Q: What does HSE06 hybrid DFT give for an O vacancy near the interface of SiO2 on Si3N4 (model 2) (1.3 Å into the amorphous SiO2 from interface 1, at a site bonded to 2 Si) (remark: one site in one model; includes a wider rearrangement of the stack; this method missed its lab check)?
A: The E(-1/-2) − E_V, with E_V of amorphous SiO2 is 6.52 eV and the (-1/-2) charge transition level below the CBM of amorphous SiO2 is 0.96 eV.

Task: estimate the r2SCAN meta-GGA result for Be interstitial at the As-core 30° Shockley partial dislocation in cubic AsB (F-43m, #216) (Burgers vector 1/6⟨112⟩, line along ⟨110⟩, glide plane (111), core structure: glide set, with its core atoms paired along the line, one defect per 13.5 Å of line) (remark: this method missed its lab check in Si).
Answer: binding energy to the dislocation (positive = attractive) at a Fermi level 0.11 eV above the VBM 1.13 eV and binding energy to the dislocation (positive = attractive) at a Fermi level 0.7 eV above the VBM 2.33 eV

Q: What does HSE06 hybrid DFT give for a C dangling bond (backed by three Si, a C adatom over a second-layer C) with added OH near the interface of SiO2 on the polar faces of 4H-SiC (0.4 Å into the amorphous SiO2 from interface 1, the Si face, (0001), of 4H-SiC against SiO2) (remark: one site in one model; the defect moves or rebonds away from this site; its depth differs with its charge; this method missed its lab check)?
A: The isotropic 29Si hyperfine splitting constant of the atom bearing the most spin density, in the +1 charge state is -79.7 MHz.

Q: What does LAK on r2SCAN geometries give for a Ga atom (with a share of the trapped electrons; neighbours O at 1.94, 1.95 and 1.95 Å; nearest metal Zn at 2.35 Å; 2.52 Å from the defect) at interstitial H (charge -1; as a hydroxyl; nearest metals Ga at 2.5 Å, Zn at 2.6 Å, Zn at 2.7 Å, Ga at 2.7 Å and Ga at 3.6 Å) in amorphous Ga-Zn mixed oxide with a molar Ga-to-Zn ratio of 1:1 (remark: such values missed their lab check; a learned potential made the glass; metals trap two of the electrons; includes a lasting rearrangement of the glass)?
A: The ⁷¹Ga QCC (C_Q) is -36.5 MHz and the quadrupolar asymmetry parameter η_Q is 0.26.

Q: What does r2SCAN meta-GGA give for a Zn atom (bonded to 4 O; 2.63 Å from the defect) at interstitial H (charge +1; as a hydroxyl; nearest metals Ga at 2.6 Å, Zn at 2.6 Å, In at 2.7 Å, In at 2.7 Å and In at 2.7 Å) in a-InGaZnO (In:Ga:Zn = 2:3:1) (remark: such values missed their lab check; a learned potential made the glass; the structure isn't a minimum in HSE06; includes a lasting rearrangement of the glass; the sign means little, as η is near 1)?
A: The ⁶⁷Zn quadrupolar coupling constant C_Q is -33.8 MHz and the quadrupolar asymmetry parameter η_Q is 0.93.

Task: estimate the HSE06//r2SCAN+rVV10 result for initially bare α-Al2O3(0001), after replacing 7.3 O per nm² by S (1.37 nm² cell) (remark: a rebuilt layer, which a real surface needn't reach).
Answer: vacuum-referenced VBM of the slab's upper half -6.96 eV and lowest empty level of the top half of the slab, measured from vacuum -2.90 eV

Q: What does r2SCAN+rVV10 give for the etch step XeF2(g) → F (held as an anion, near the surface but with no covalent bond to it) + F (on 3 Mo) + Xe (near the surface, with no covalent bond to it) (XeF2 breaking its Xe-F bond) on monolayer MoS2 with one in 16 top-layer S atoms missing (1.40 nm² cell) (remark: charges from the smooth valence density)?
A: The combined Bader charge of the atoms originally in the gas phase, with the products still adsorbed is -0.91 e.

Task: estimate the r2SCAN + Landauer transport result for Cu at the (114)[1-10] Σ9 STGB of fcc Rh (substituting for Rh, 3.26 solute atoms per nm²) (remark: this method missed its lab check on pure metals' clean boundaries; may not be converged).
Answer: segregation-induced change in GB specific resistance 0.047 fΩ m², RA 0.457 fΩ m², electron reflection coefficient R (mean) 52.0 % and Landauer conductance per unit cross-sectional area 1.138 ×10¹⁵ S/m²

Q: What does r2SCAN with HSE06 band edges give for the Ni_Al defect in luzonite-type Ga0.75Al0.25As (an ordered alloy) (remark: less sure for a partly filled d or f shell; this method missed its lab check)?
A: The (0/1−) thermodynamic transition level above the valence band edge is 0.59 eV and the (0/1−) thermodynamic transition level below the conduction band edge is 1.08 eV.

Q: What does B3LYP-D4/C-PCM give for the transition state in the aqueous cleavage of the Ge-H bond of GeH2(GeH3)-H (a cluster model of germanium) by HF2⁻ with NH4⁺ (3 further explicit waters, etchant at 1 mol/L, its parts already together, direct path with no adduct; at this point: Ge-F forms, Ge-H breaks and H transfer)?
A: The Ge(central)–H(leaving) bond length is 1.820 angstrom, the imaginary frequency magnitude is 568 1/cm, the forming Ge–F bond distance is 2.042 angstrom and the angle between the incoming and leaving groups at the reaction center is 177 degrees.

Task: estimate the r2SCAN+rVV10 result for the band of the wag of SH2 bonded to Zn (the highest in wavenumber of 3 such; one mode per cell) at the reacting site after the step S-H* + MoO2Cl2 → S-MoO2Cl* + HCl on H2S-covered zinc-blende ZnS(110) (one molecule per topmost Zn, degree of dissociation into SH and H equal to 1/3) (1.2 nm² cell) (remark: not checked against measurements; the product may have lower forms).
Answer: per-cell infrared absorption intensity for light polarized normal to the surface 1.6 km/mol

Q: What does CCSD(T)//ωB97X-D3(BJ) give for the gas-phase dissociative ionization e⁻ + ScEt2(NH2) → ScEt(NH2) + C2H5⁺ + 2 e⁻ (remark: not checked against measurements)?
A: The thermochemical threshold at 0 K is 11.07 eV.

Task: estimate the r2SCAN+rVV10 + transition-state theory with a kT/h prefactor result for an Ga3≡N• dangling bond near the SiO2/polar GaN interfaces (0.8 Å into the GaN from interface 2, the N face, (000-1), of GaN against SiO2, total charge 0, reaction: N-H + H′2 → N-H′ + HH′) (remark: one path at one site in one model; not checked against measurements).
Answer: common logarithm of the forward rate coefficient in s⁻¹, with zero-point correction, at 125 °C -13.3, common logarithm of the forward rate coefficient in s⁻¹, with zero-point correction, at 400 °C -2.4, log10 of the ZPE-corrected reverse rate constant in s⁻¹ at 125 °C -13.3 and log10 of the ZPE-corrected reverse rate constant in s⁻¹ at 400 °C -2.3

Task: estimate the transition-state theory on r2SCAN+rVV10 result for the reaction Si-C + H2S → Si-SH + H-C of one molecule with one Si-C bond in Si32C16O48H32 model of organosilicate glass (SiCOH) in which one bridge in four is CH2 (at one 1.85 Å bond picked for a low transition state, with the attacked Si bonded to 2 O and 2 C, and the leaving C to 2 H and 2 Si at angles of 106°, 111° and 114° to the bond) (remark: not checked against measurements; the glass is a bond-switching model; may be several orders of magnitude too high; no tunnelling or back reaction).
Answer: log10 of the rate constant in s⁻¹ from the pre-reaction complex at 25 °C -27.2 and log₁₀ k_eff (effective rate per bond in s⁻¹, equilibrium with 1 bar gas, 25 °C) -27.2

Q: What does RPBE on r2SCAN geometries give for a PKA on the Ga sublattice of hexagonal GaN (P63mc, #186) (wurtzite structure, bonded to 4 N, 192-atom cell at 0 K, kicked about 3° off the line of one of its bonds, towards that neighbour, 3° from pointing at a bonded neighbour, 108° from the c axis, on a line that passes 0.1 Å from the N atom 1.9 Å ahead, one trajectory after a recoil of 27.1 eV) (remark: not checked against measurements)?
A: The E_stored (relaxed defect configuration) is 13.81 eV.

Task: estimate the HSE06 hybrid DFT result for O vacancy close to the Si(001)/HfSiO4 interface (2.9 Å into the amorphous HfSiO4 from interface 2, the lower (001) face of Si against HfSiO4, at a site bonded to 3 Hf) (remark: one site in one model; one charge is only metastable; includes a wider rearrangement of the stack; the carrier is trapped on other atoms nearby; not converged with the cell's size; this method missed its lab check).
Answer: thermodynamic transition level ε(+1/0) relative to the Si valence band maximum -0.15 eV, energy from the +1/0 defect level up to the conduction band minimum of silicon 1.28 eV, E(+1/0) − E_V, with E_V of amorphous HfSiO4 3.11 eV and (+1/0) charge transition level below the CBM of amorphous HfSiO4 2.79 eV

Task: estimate the r2SCAN ΔSCF result for an O atom (neighbours Zn at 1.96 Å (which has 4 O), Zn at 1.98 Å (4 O), In at 2.09 Å (5 O), In at 2.28 Å (6 O)) in amorphous In-Zn mixed oxide with a molar In-to-Zn ratio of 1:1 (defect-free, quenched sample 7) (remark: not checked against measurements; a learned potential made the glass).
Answer: core-electron binding energy shift ΔCEBE of O 1s from the O mean in the defect-free film 0.41 eV

Q: What does HSE06 on r2SCAN geometries give for an O atom (bonded to 2 In and 1 Zn; to 2 In and 2 Zn without the defect; 3.08 Å from the defect) at an O vacancy (charge +2; the missing O was bonded to 3 In and 1 Zn; nearest metals In at 2.3 Å, In at 2.3 Å, In at 2.6 Å, Zn at 2.7 Å and In at 3.3 Å) in amorphous In-Zn mixed oxide with a molar In-to-Zn ratio of 2:1 (remark: such values missed their lab check; a learned potential made the glass; includes a lasting rearrangement of the glass)?
A: The ¹⁷O quadrupole coupling constant (C_Q) is 5.81 MHz.

Q: What does r2SCAN meta-GGA give for the As_O defect in monoclinic HfO2 (P21/c, #14) (threefold O site, charge +5, As relaxed off the site, like an interstitial beside a vacancy)?
A: The d(As–O) for the nearest O atom among the neighbours of As and of its original site is 1.79 angstrom, the As–O stretching force constant for the nearest O among the neighbors of As and of its initial site is 16.6 eV/Å², the 2nd shortest As–O distance, counting neighbors of As and of its unrelaxed position is 1.83 angstrom, the As–O bond-stretching force constant k (2nd closest O among the neighbours of As and of its original site) is 12.4 eV/Å², the distance r(As–O) to the 3rd nearest of the O atoms adjacent to As or to its site before relaxation is 1.84 angstrom and the As–O bond-stretching force constant (3rd closest O atom among the neighbours of As and of its original site) is 10.7 eV/Å².

Task: estimate the r2SCAN meta-GGA result for cubic TeZn (F-43m, #216) (in tension along [111], other stresses relaxed).
Answer: true stress σ at a tensile strain of 1% 0.82 GPa, true stress σ at a tensile strain of 2.5% 2.04 GPa, true stress σ at a tensile strain of 5% 3.93 GPa, true stress σ at a tensile strain of 7.5% 5.60 GPa, true stress σ at a tensile strain of 10% 6.94 GPa and true stress σ at a tensile strain of 12.5% 7.71 GPa

Q: What does optB88-vdW//rev-vdW-DF2 give for the reaction MoH2Cp2* + O* → MoH2(Cp)* + cyclo[CH(O)CHCHCHCH]* on Mo(321) precovered with 10.8 O per nm² (1.67 nm² cell) (remark: the same calculation in rev-vdW-DF2 missed its lab check on clean surfaces' barriers; an adsorbate's ring lies on the surface, and has nearly left its metal; an adsorbed state may be short-lived; it may split as it lands; the barrier may be far too high, as the path may not begin at the reactant's lowest pose; the layer rearranges into a higher form than its reference, and a lower one may exist; the barrier may be too low, as DFT didn't follow the whole path; DFT didn't follow the whole path)?
A: The activation barrier with respect to the separately adsorbed reactants is 2.84 eV.

Task: estimate the HSE06 ΔSCF on r2SCAN geometries result for a hydroxyl's O at interstitial H (charge +1) in a-InGaZnO (In:Ga:Zn = 2:1:2) (remark: a learned potential made the glass; some sites aren't minima in HSE06; some sites include a lasting rearrangement of the glass).
Answer: 1-sigma scatter of the oxygen 1s core-electron binding energy shift (ΔCEBE) across 28 sites 0.39 eV

Task: estimate the r2SCAN ΔSCF result for an Al atom (bonded to 8 Ti at 2.69 to 3.12 Å, 1 Hf at 2.79 Å and 1 La at 3.18 Å; bonded to the added La; in the electrode's outer plane) at La on Hf's site (2.7 Å into the amorphous HfO2 from the electrode's outer plane) in a stack of a-HfO2 between two Ti3AlC(001) contacts (remark: atoms' shifts narrowly missed their lab check; one small model of the interface; the stack's own moments are left out; the frozen core made Al's shifts 12% off in test molecules).
Answer: ΔE_B(Al 2p) relative to the same atom in the defect-free system -0.07 eV

Q: What does r2SCAN meta-GGA give for an O_i-O_i pair in ordered Hf0.5Zr0.5O2 (Pc, #7) (polar orthorhombic phase, Hf and Zr in alternate (001) planes, charge 0, at a 3-fold site of O, C1 symmetry, local vibrational mode: the highest of 2, mainly a stretch of O-O) (remark: its lab check passed, but had no case like this; the structure may be metastable in r2SCAN)?
A: The ω_harm is 942 1/cm, the harmonic frequency with ¹⁸O replacing ¹⁶O at both O sites of the defect is 921 1/cm and the harmonic wavenumber ν̃ with oxygen-18 substituted for one oxygen-16 atom at a distance of 1.45 Å from the defect's oxygen is 913 1/cm.

Task: estimate the PBEsol on rescaled r2SCAN geometries result for helium trapped by the niobium vacancy in tetragonal Al3Nb (I4/mmm, #139) (He next to 12 Al, including the vacancy's formation, He taken from He gas, removed Nb referred to the pure element) (remark: not checked against measurements).
Answer: solution energy without ZPE correction 3.36 eV and solution energy with zero-point vibrational energy (ZPVE) evaluated at the r2SCAN level 3.44 eV

Task: estimate the ωB97X-D3(BJ) result for the transition state of the gas-phase protolysis IrCl3 + HCOOH → Ir(HCOO)Cl2 + HCl (triplet path).
Answer: bond-breaking Ir···Cl distance 2.47 angstrom, MBO(Ir–Cl) for the breaking bond 0.43, bond-breaking H···O distance 1.80 angstrom, MBO(H–O) for the breaking bond 0.07, forming Ir–O bond length 2.04 angstrom and Mayer bond order (MBO) of the Ir–O bond being formed 0.73

Task: estimate the ωB97M-V/SMD//B3LYP-D4 result for the transition state for hydrolytic cleavage of the Hf-O bond of the Hf(OH)F2-OHf(OH)3 cluster of HfO2 under acid attack by H3O⁺ in water (3 further explicit waters, etchant at 1 mol/L, hydrolysis; at this point: Hf-O breaks).
Answer: Wiberg bond index of the Hf–O bond to the leaving group 0.05, IAO atomic charge at the Hf centre 1.90 e and leaving-oxygen IAO charge -0.84 e

Task: estimate the HSE06 hybrid DFT result for a vacancy of O in wurtzite BeO (P63mc) (net spin 1 μB at charge -1 and 0 μB at charge -2) (remark: one charge is never the lowest (negative U); such values missed their lab check).
Answer: emission linewidth at 0 K for hole capture by the -2 charge state 0.72 eV

Task: estimate the PBEsol on HSE06 geometries result for the Ca_i defect in c-Si (charge 0, spin 1, about C3v symmetry, nucleus: Si with 4 Si at 2.35 to 2.36 Å, 5.97 Å from the atom with the most spin, mean of 6 alike) (remark: probably depends on the cell's size).
Answer: N↑ − N↓ in the atom's Voronoi cell 0.010 electrons

Q: What does RPBE give for a single Ni adatom on Ag(111) under 1.5% of biaxial compression (remark: the same calculation in r2SCAN+rVV10 missed its lab check on metal adatoms)?
A: The adsorption energy relative to the free atom (negative = bound) is -2.012 eV.

Q: What does r2SCAN ΔSCF give for As on Ge's site next to S on Ge's site in diamond-cubic Ge (Fd-3m) (at the measured lattice, charge +1, atom: Ge with 1 S at 2.37 Å and 3 Ge at 2.43 to 2.47 Å, 2.4 Å from the defect) (remark: such values missed their lab check; one k-point can split like atoms by about 0.3 eV)?
A: The initial-state contribution to the Ge 2p core-level shift relative to the perfect crystal is 0.71 eV.

Q: What does DLPNO-CCSD(T)/CBS//B3LYP-D4 plus ωB97M-V/SMD solvation give for the aqueous reaction H3PO4 + Zn(OH)(TeH)(H2O)2 → Zn(OH)(OP(O)(OH)2)(H2O)2 + TeH2 (undissociated molecules at 1 mol/L in pure water, no explicit solvent) (remark: checked against only a few measurements)?
A: The free energy of reaction ΔG_r (T = 25 °C) is -0.4 kJ/mol.